- Eu2RhPd (Pmma): r2SCAN+U, with Eu²⁺ and U = 5 eV lowest-lying empty 4f level position calculated with r2SCAN + Hubbard U 9.1 eV, uppermost filled 4f level position calculated with r2SCAN + Hubbard U -1.1 eV
- Ti3PdPt2Sn3 (Imm2): DFT-r2SCAN calculated density 9.33 g/cm^3, E_hull (compound itself excluded from the hull) 1 meV atom⁻¹, E_coh per atom 5.20 eV atom⁻¹
- CaCo2Zn3 (P6/mmm): DFT-r2SCAN calculated density 6.11 g/cm^3, E_hull (compound itself excluded from the hull) 131 meV atom⁻¹, E_coh per atom 2.72 eV atom⁻¹, DOS(E_F) 0.35 per eV per atom
- Sr2BeN2 (I4/mmm): DFT-r2SCAN formation energy per atom -0.98 eV atom⁻¹
- Sr2Pb (Pnma): r2SCAN+rVV10 formation energy per atom -0.72 eV atom⁻¹
- AgMn3CrSe5 (P3m1): DFT-r2SCAN computed smallest direct gap 1.35 eV
- Tl2SnCl6 (Fm-3m): HSEsol magnetic moment per atom 0.00 μB per atom
- Cs6RbTlO4 (P3m1): r2SCAN+rVV10 computed smallest direct gap 2.06 eV
- U3BN (Cmcm): r2SCAN+rVV10 volume 16.8 Å3/atom
- VMnRh2 (Fm-3m), transition: Curie: PBE force theorem θ_CW (magnetic force theorem) 390 K, energy width of the spin-wave dispersion within the force-theorem approach 142 meV, spin-wave stiffness D from the magnetic force theorem 255 meV Å²
- AgAlF5 (C2/c): DFT-r2SCAN magnetic moment per atom 0.00 μB per atom
- TlAlSiO4 (Pnma): DFT-r2SCAN computed band-gap energy 3.95 eV
- RuO2F2 (Fdd2): DFT-r2SCAN calculated density 4.95 g/cm^3, E_coh per atom 4.04 eV atom⁻¹, DOS(E_F) 0.268 per eV per atom
- K2LaIrO6 (Fm-3m): DFT-r2SCAN calculated density 5.44 g/cm^3, E_hull (compound itself excluded from the hull) 22 meV atom⁻¹, E_coh per atom 4.81 eV atom⁻¹, DOS(E_F) 0.47 per eV per atom
- K2NiF5 (P4/mmm), double counting: following, kelvin: 600: PBEsol+DMFT at 600 K, paramagnetic energy gap from paramagnetic DMFT 4.5 eV, maximum persistent local magnetic moment along one axis in the paramagnetic state (DMFT) 2.8 μB, largest instantaneous local magnetic moment along one axis from DMFT 2.84 μB
- delta1-molybdenum mononitride: DFT-PBE magnetic moment per atom 0.00 μB per atom